gaseous ReS2 (name: rhenium disulfide) was studied in ωB97X-D3(BJ), where its Hirshfeld charge on Re equals 0.35 e, its charge on each sulfur atom by Hirshfeld partitioning equals -0.17 e, its integrated spin density on the Re atom (Hirshfeld partitioning) equals 2.81 and its per-atom S Hirshfeld spin population equals 0.10.
gaseous ReO2⁺ (triplet, cation of: rhenium dioxide) was studied in ωB97X-D3(BJ) (remark: a ground state's spin is unsure), where its Hirshfeld charge on Re equals 1.24 e, its charge on each oxygen atom by Hirshfeld partitioning equals -0.12 e, its integrated spin density on the Re atom (Hirshfeld partitioning) equals 1.76 and its per-atom O Hirshfeld spin population equals 0.12.
Within ωB97X-D3(BJ), gaseous ReH2⁺ (quintet, cation of: rhenium dihydride) is found to have a Hirshfeld charge on Re of 0.95 e, a charge on each hydrogen atom by Hirshfeld partitioning of 0.03 e, an integrated spin density on the Re atom (Hirshfeld partitioning) of 3.98 and a per-atom H Hirshfeld spin population of 0.01.
Within ωB97X-D3(BJ), gaseous ReCl5⁻ (quartet, anion of: rhenium pentachloride) is found to have a Hirshfeld charge on Re of 0.35 e, a min. signed Hirshfeld charge on one Cl atom of -0.29 e, a most positive stockholder (Hirshfeld) charge of any Cl atom of -0.18 e, an integrated spin density on the Re atom (Hirshfeld partitioning) of 2.28, a minimum Hirshfeld spin population on any Cl atom of 0.14 and a maximum Hirshfeld spin population ρ_s(Cl) of 0.17.
Within ωB97X-D3(BJ), gaseous ReI5⁺ (quartet, rearranged, cation of: rhenium pentaiodide) (remark: a ground state's spin is unsure) is found to have a Hirshfeld charge on Re of 0.17 e, a min. signed Hirshfeld charge on one I atom of 0.09 e, a most positive stockholder (Hirshfeld) charge of any I atom of 0.25 e, an integrated spin density on the Re atom (Hirshfeld partitioning) of 1.40, a minimum Hirshfeld spin population on any I atom of 0.12 and a maximum Hirshfeld spin population ρ_s(I) of 0.61.
gaseous ReBr4 (name: rhenium tetrabromide) was studied in ωB97X-D3(BJ), where its Hirshfeld charge on Re equals 0.32 e, its charge on each bromine atom by Hirshfeld partitioning equals -0.08 e, its integrated spin density on the Re atom (Hirshfeld partitioning) equals 2.24 and its per-atom Br Hirshfeld spin population equals 0.19.
gaseous ReOCl⁻ (doublet, anion of: chlorooxorhenium) was studied in ωB97X-D3(BJ), where its Hirshfeld charge on Re equals -0.24 e, its Hirshfeld charge on O equals -0.40 e, its Hirshfeld charge on Cl equals -0.36 e, its integrated spin density on the Re atom (Hirshfeld partitioning) equals 1.04, its integrated spin density on the O atom (Hirshfeld partitioning) equals -0.04 and its integrated spin density on the Cl atom (Hirshfeld partitioning) equals 0.00.
Within ωB97X-D3(BJ), gaseous ReO2Cl (name: chlorodioxorhenium) is found to have a Hirshfeld charge on Re of 0.58 e, a charge on each oxygen atom by Hirshfeld partitioning of -0.26 e and a Hirshfeld charge on Cl of -0.07 e.
Within ωB97X-D3(BJ), gaseous ReF2 (name: rhenium difluoride) is found to have a Hirshfeld charge on Re of 0.61 e, a charge on each fluorine atom by Hirshfeld partitioning of -0.30 e, an integrated spin density on the Re atom (Hirshfeld partitioning) of 4.65 and a per-atom F Hirshfeld spin population of 0.17.